Calculated properties

| Crystal | Symmetry | System | Functional | V/N [Å³ per atom] |
|---|---|---|---|---|
| Al$_{6}$WTi | C2/m | -1% axial strain in the [100] direction | MACE-MPA-0 (machine-learned potential) | 14.8 |
| Sn$_{2}$GaAu$_{2}$ | Cmc2$_{1}$ | +2.4% axial strain in the [010] direction | r²SCAN | 24.2 |
| GaCu$_{2}$PdSc$_{4}$ | R$\bar{3}$m | biaxially strained by -0.5% in the (11$\bar{2}$0) plane | GGA-PBEsol | 17.1 |
| ZnN6 | C2 | +2.4% biaxial strain in the (010) plane | CHGNet 0.3.0 (machine-learned potential) | 15.8 |
| WMoAs2Br2 | P3m1 | +1% biaxial strain in the (0001) plane | r2SCAN+D3(BJ) | 20.8 |
| Zn$_{6}$Ir$_{3}$Ta$_{2}$Hf | Cmm2 | - | GGA-PBEsol | 15.0 |
| Sn5Pb4Si3 | P3m1 | at 2 GPa | GGA-PBEsol | 31.2 |
| AlRu$_{4}$Nb$_{2}$Ti | R3m | R3m site ordering, fraction of unlike pairs = 25% | SevenNet-l3i5 (machine-learned potential) | 15.2 |